Crystal; Space group; Functional; Result
VWFe2; P4/mmm; r²SCAN; formation energy 0.1 eV/atom
Ru5AuGa6; Immm; r²SCAN; "mean Bader charge (Ru) -0.57 e; mean Bader charge (Au) -0.69 e; mean Bader charge (Ga) 0.59 e"
Sc5Se2; C2/c; r²SCAN; bulk modulus 70 GPa
Hf3TiSe8; R-3m; r2SCAN+rVV10; "bulk over shear modulus 1.86; longitudinal sound speed 2.96 km/s; transverse sound speed 1.66 km/s; mean sound speed 1.85 km/s; Debye temperature 188 K; minimum lattice thermal conductivity 0.41 W/(m K)"
Fe9Ga7O24; P1; r2SCAN+U; electron mass (along a) 4.1 m_e
ZnSc4N3; P63/mmc; r²SCAN; "permittivity at 633 nm (ε1) -0.24; permittivity at 633 nm (ε2) 3.5"
zinc metaarsenite; P42/mbc; r2SCAN shifted to the HSE06 gap; "onset of direct absorption at 1 per μm 4.53 eV; calculated onset above band gap 0.34 eV; onset of direct absorption at 10 per μm 4.86 eV; direct absorption at 589 nm 0.00 per μm; efficiency of an ideal solar cell 0.5 μm thick by direct absorption 0.0 %"
NaAgHgBr4; Imma; r2SCAN+rVV10; "hole mass (along c) 1.8 m_e; hole mass (along a) 1.8 m_e; hole mass (along b) 4.7 m_e"
Pd9CuSb2; P4/mmm; r²SCAN; "mean Bader charge (Pd) -0.18 e; mean Bader charge (Cu) 0.27 e; mean Bader charge (Sb) 0.69 e"
Ba3PN; P63/mmc; GW (G0W0 from r2SCAN); calculated band gap 1.5 eV
La3RhGa3Ge2; P-62m; r²SCAN; "interband ε2 (3 eV) 20; interband ε2 (5 eV) 7.0"
CuNi3Se8; C2/m; r²SCAN; "absorption of a small sphere in water (400 to 700 nm) 20 μm²/μm³; absorption of a small sphere in water (700 to 1350 nm) 4.5 μm²/μm³"